{"formula": "Si", "case": "zinc–lithium complex (Zn_Si–Liᵢ)", "xc": "HSE06", "net magnetic moment of the defect with charge 0 [μB]": 1, "net magnetic moment of the defect with charge -1 [μB]": 0}
{"formula": "LuNi0.25Mn0.75O3", "sg": "P21/c", "case": "random alloy", "xc": "r2SCAN+U", "volume [Å³ per atom]": 10.8}
{"formula": "monoclinic ZrO₂", "case": "copper hopping between interstitial positions, doubly positive, unpaired electrons: 1", "xc": "RPA+ on HSE06's orbitals", "remark": "In earlier runs, with structures that HSE06 relaxed itself, its barrier was 2.87 eV, so r2SCAN's may not suit this or the later methods; this method missed its lab check", "migration energy for three-dimensional diffusion [eV]": 3.20}
{"formula": "3C-SiC", "case": "gadolinium replacing carbon (GdC)", "xc": "r2SCAN with HSE06 band edges", "remark": "further charges may be stable", "N_unpaired (excluding 4f, q = +3)": 0.00, "N_unpaired (excluding 4f, q = +2)": 1, "N_unpaired (excluding 4f, q = +1)": 0.00, "N_unpaired (excluding 4f, q = 0)": 1}
{"formula": "tetragonal CsRb₂CdH₅", "sg": "I4/mcm, no. 140", "case": "hydrogen self-interstitial (Hᵢ)", "xc": "r2SCAN with HSE06 band edges", "(+/−) CTL above the VBM [eV]": 2.57, "(+/−) CTL below the CBM [eV]": 1.21}
{"formula": "Sc1.958Al0.042O3", "sg": "Ia-3", "case": "random alloy", "xc": "r²SCAN", "volume [Å³ per atom]": 11.8}
{"formula": "(001) C11b Zr₂Cu surface", "case": "Zr termination above Cu", "xc": "r²SCAN", "isotropic part of the surface stress tensor (positive for tension) [N/m]": 3.0}
{"formula": "(110) cubic LiRuIn₂ surface", "sg": "Fm3̄m, no. 225", "case": "LiRuIn₂ termination above LiRuIn₂", "xc": "r²SCAN", "E_vac − EF [eV]": 4.24}
{"formula": "(001) orthorhombic Sc₂ZrN surface", "sg": "Immm, no. 71", "case": "Sc termination above ZrN", "xc": "r²SCAN", "surface formation energy [J/m²]": 1.39}
{"formula": "monoclinic YSbSe₃", "sg": "P2₁/m, no. 11", "case": "vacant antimony site (VSb), in the growth that favours it most", "xc": "r2SCAN+rVV10 with HSE06 band edges", "formation energy (charge +1, Fermi level at VBM) [eV]": 1.84, "formation energy (charge -2, Fermi level at VBM) [eV]": 2.58, "formation energy (charge -3, Fermi level at VBM) [eV]": 3.01}
{"formula": "(201̄) monoclinic Ag₂PbO₂ surface", "sg": "C2/c, no. 15", "case": "a half layer of PbO₂ termination above 2 Ag, PbO₂ and 2 Ag, from the bulk band edges", "xc": "r²SCAN", "conduction band minimum below the vacuum level [eV]": 4.24}
{"formula": "BaAg2SiS4", "sg": "I222", "case": "(001) surface, ending in Ag over 2 S, from the bulk band edges", "xc": "r²SCAN", "ionization energy [eV]": 4.78}
{"formula": "scheelite-type CaMoO₄", "case": "neutral vacant oxygen site (VO), O-rich", "xc": "r²SCAN", "E_f [eV]": 5.38}
{"formula": "AgAlₓGa₁₋ₓSe₂ (x = 0.875)", "sg": "I4̄2d, no. 122", "case": "substitutionally disordered alloy", "xc": "r²SCAN", "average Al–Se bond length [Å]": 2.40, "average Ga–Se bond length [Å]": 2.42}
{"formula": "(001) CrB-type HfAl surface", "case": "HfAl termination above HfAl", "xc": "r²SCAN", "E_vac − EF [eV]": 3.94}
{"formula": "(101̄0) trigonal Mo₃MnGa₂C₂ surface", "sg": "P3m1, no. 156", "case": "Ga (out of MoMnGa) termination above 2 Mo (out of Mo₂Ga) and 2 C", "xc": "r²SCAN", "E_vac − EF [eV]": 4.31}